Task: estimate the DFT-r2SCAN result for Ni7Au (Fm-3m).
Answer: formation energy from the elements 0.10 eV per atom

Task: estimate the r²SCAN+U result for Cr₂ScBiO₆ (R3).
Answer: bulk/shear modulus ratio 2.03, longitudinal sound velocity vL 6.55 km s⁻¹, speed of sound (transverse waves) 3.57 km s⁻¹, average acoustic velocity 3.98 km s⁻¹, Debye temperature 529 K and glass limit of κ_lat 1.5 W/(m K)

Q: What does r²SCAN+U+rVV10 shifted to the HSE06 gap give for MnBi₂Br₈ (C2/m)?
A: The optical absorption edge at 1 μm⁻¹ (direct transitions only) is 3.54 eV, the computed onset–gap separation (E_onset − E_gap) is 0.54 eV, the optical absorption edge at 10 μm⁻¹ (direct transitions only) is 4.00 eV, the direct optical absorption coefficient α at λ = 589 nm is 0.00 per μm and the maximum theoretical PV efficiency for a 0.5-micrometer-thick absorber (direct absorption only) is 1.2 %.

Task: estimate the r²SCAN+U shifted to the HSE06 gap result for Sr2CoWO6 (C2/m).
Answer: refractive index at 589 nm in a direction 14° from the a axis 2.22, refractive index nb at 589 nm 2.23 and refractive index (589 nm, 22° from c) 2.23